Calculated properties

Calculations on the reaction O-H* + Ru(chd)(CO)3 → O-Ru(CO)3(chd·H)* (Ru(chd)(CO)3 = tricarbonyl(1,3-cyclohexadiene)ruthenium) at a full inhibitor layer of butylphosphonic acid (bound by BuPO3H2 + OH* → PC4H10O3* + H2O; 3.4 per nm²) on amorphous SiO2 surface with an OH density of 4.1 nm⁻² (at a gas pressure of 10 Pa, in a 1.45 nm² simulation cell) with transition-state theory on r2SCAN+rVV10 (remark: not checked against measurements; from a constrained structure, not a true saddle; one patch of a glass that a learned potential made; the final products' energy is unknown; the slab has a lower form; with estimated vibrations) yield a log₁₀ of the net reaction rate per surface site (s⁻¹) at 150 °C, side reactions ignored of -55.6, a log₁₀ of the net reaction rate per surface site (s⁻¹) at 250 °C, side reactions ignored of -45.3 and a log₁₀ of the net reaction rate per surface site (s⁻¹) at 350 °C, side reactions ignored of -38.3.
With transition-state theory on r2SCAN+rVV10 with PBEsol's prefactor, we obtain for an isolated Ir adatom at an Co-alloyed A-type step edge on Ir(111) (Co in alternate edge sites) (remark: this method missed its lab check on barriers; the adatom is metastable, as it's lower once it enters or rearranges the surface; the added element's arrangement is assumed) a k_terrace per path for hopping (T = 25 °C) of 4.2e+06 s⁻¹, a k_terrace per path for hopping (T = 100 °C) of 6.2e+07 s⁻¹, a k_terrace per path for hopping (T = 250 °C) of 1.3e+09 s⁻¹ and a k_terrace per path for hopping (T = 400 °C) of 7.2e+09 s⁻¹.
Calculations on wurtzite-structure AlN with 33.3% of its cation sites occupied by Y ((0001) film, equibiaxial strain +1%, one SQS realization, cell contents Al32Y16N48) with r2SCAN+rVV10 (remark: not checked against measurements) yield a static relative permittivity ε_r normal to c at constant strain of 10.52 and a clamped static relative permittivity along the c axis of 14.33.
Calculations on the initial uptake of tricarbonyl(trimethylenemethane)ruthenium after the inhibitor acetic acid (100 Pa; a full layer wherever it stays) on TiN(111) with a full O layer on the sites of the next N layer and one third of the O terminated by H, versus amorphous SiO2 (4.1 OH/nm²) (at 10 Pa precursor) with transition-state theory on r2SCAN+rVV10 (no better than guessing on published processes) (remark: this method missed its lab check on sticking probabilities; first steps on ideal surfaces, not a film's selectivity; one patch of a glass that a learned potential made; the reference surface relaxed to a lower form; the slab has a lower form; this approach missed its lab check on selectivity; uptake on SiO2 may be too high; uptake on oxidised TiN is rough) yield a log10 of the uptake rate on oxidised TiN over that on SiO2 at 150 °C of 6.0 and a log10 of the uptake rate on oxidised TiN over that on SiO2 at 250 °C of 5.0.
With optB88-vdW//rev-vdW-DF2, we obtain for WOF2 on the (110) surface of tungsten (remark: the same calculation in rev-vdW-DF2 missed its lab check on binding energies) a harmonic Gibbs free energy of adsorption at 10 Pa and 200 °C of -3.22 eV, a harmonic Gibbs free energy of adsorption at 10 Pa and 300 °C of -2.94 eV and a harmonic Gibbs free energy of adsorption at 10 Pa and 400 °C of -2.66 eV.
With PBEsol + non-self-consistent spin-orbit coupling on rescaled r2SCAN geometries, we obtain for a freestanding 1.82-nm-thick (111)-oriented thin film of cubic Mo (molybdenum) [Im-3m, cubic] (conduction along [10-1] at 300 K, 20 atomic planes thick) (remark: not checked against measurements) a conductance per unit width in the ballistic limit (Fermi energy shifted by -0.2 eV) of 11.8 G₀/nm, a conductance per unit width in the ballistic limit (Fermi energy shifted by -0.1 eV) of 10.0 G₀/nm, a conductance per unit width in the ballistic limit (Fermi energy shifted by +0.1 eV) of 9.45 G₀/nm and a conductance per unit width in the ballistic limit (Fermi energy shifted by +0.2 eV) of 10.6 G₀/nm.
Calculations on the transition state in the aqueous oxidation of the Si-H bond of Si(GeH3)(SiH3)2-H (a cluster model of SiGe) by H2O2 (3 further explicit waters, etchant at 1 mol/L, one-step oxidation; at this point: Si-O forms, H-O forms, Si-H breaks, O-O breaks and 4 H transfers) with ωB97M-V/SMD//B3LYP-D4 (remark: probably too high, as this functional overestimates saddles with a long O-O bond) yield a Si–H(leaving group) Wiberg bond index of 0.54, an IAO charge on the central Si atom of 0.08 e, a charge of the departing H atom in the intrinsic atomic orbital basis of 0.06 e and a Wiberg bond order (WBO) of the forming silicon–oxygen bond of 0.14.
Calculations on bis(ethylcyclopentadienyl)ruthenium adsorbed on a full inhibitor layer of aniline (bound by aniline → C6H6N* + ½ H2; 4.5 per nm²), less one molecule per cell, on clean TiN(100) (A = 1.78 nm² per cell) with transition-state theory on rev-vdW-DF2//r2SCAN+rVV10 (remark: not checked against measurements; its electronic state is in doubt; with estimated vibrations) yield an Arrhenius E_a for molecular desorption at 250 °C of 0.63 eV, a log10 of the rate coefficient for molecular desorption in s⁻¹ at 150 °C of 10.7 and a log10 of the rate coefficient for molecular desorption in s⁻¹ at 250 °C of 12.2.